formula  case  theory  remark  energy of the heaped or upright form less the flat-lying form [eV]
a 2-atom Ir cluster on Cu(111)  unreacted with the surface  r²SCAN+rVV10  this method missed its lab check  2.29